r2SCAN+rVV10 run on α-cristobalite SiO2(101) with 4.9 single silanols per nm², loss peak (mostly the bend of OH bonded to Hf and Si) in the infrared difference spectrum (after less before, reacting groups only, field normal to the surface, 20 cm-1 line width) of the step O-HfCl3* + H2Se → O-HfCl2(SeH)* + HCl (earlier: HfCl4 binds at O-H and loses Cl as HCl), 1.6 nm² cell (remark: such values missed their lab check in r2SCAN+rVV10; the product may have lower forms) finished: ν̃_harm = 1134 1/cm